Computed values

With ωB97M-V/C-PCM//B3LYP-D4, we obtain for the reaction of the HF₂⁻ anion with SiF₃–NHBH₂ (model compound for SiBN) that cleaves the Si–N linkage in water (3 further explicit waters, etchant at 1 mol/L, associative path) (remark: this method missed its lab check; in ωB97M-V/SMD it lies below a neighboring minimum, so is no barrier from that side) a free energy of the hydrogen-transfer transition state TS2 with respect to the isolated reactants at 25 °C of 35.9 kJ mol⁻¹ and a Gibbs energy of the third transition state relative to the separated reactants (Si-O forms and Si-N breaks, 25 °C) of 32.7 kJ/mol.

Calculations on the wet-etch step in which HF in water breaks the Si-N bond of the SiCN cluster model SiF₃-NHCH₃ (3 further explicit waters, etchant at 1 mol/L, associative path) with DLPNO-CCSD(T)/CBS//B3LYP-D4 plus ωB97M-V/SMD solvation (remark: this method missed its lab check; in ωB97M-V/SMD it lies below a neighboring minimum, so is no barrier from that side) yield a G_rel of the 2nd TS (2 H transfers, T = 25 °C, zero at isolated reactants) of 5.0 kJ mol⁻¹.

Calculations on the reaction of H₂F₃⁻ with the SiGe oxide model cluster Si(OH)₃-OGe(OH)₃ in water that breaks the Si–O bond (3 further explicit waters, etchant at 1 mol/L, associative path) with r2SCAN-D4/SMD//B3LYP-D4 (remark: this method missed its lab check; in ωB97M-V/SMD it lies below a neighboring minimum, so is no barrier from that side) yield a free energy of the hydrogen-transfer transition state TS2 with respect to the isolated reactants at 25 °C of -0.6 kJ mol⁻¹ and a free energy of the third transition state (Si-O bond breaking with hydrogen transfer) with respect to the isolated reactants at 25 °C of 6.6 kJ mol⁻¹.

Calculations on the reaction of Si(OSiH₃)₃–OH (model compound for SiO₂) with H₃PO₄ and the H₃O⁺ ion that cleaves the Si–O linkage in water (3 further explicit waters, etchant at 1 mol/L, its parts already together, associative path) with LC-ωPBE-D3(BJ)/SMD//B3LYP-D4 (remark: this method missed its lab check; in ωB97M-V/SMD it lies below a neighboring minimum, so is no barrier from that side) yield a relative free energy of TS2 at 25 °C (Si-O cleavage, separated reactants taken as zero) of 55.5 kJ mol⁻¹.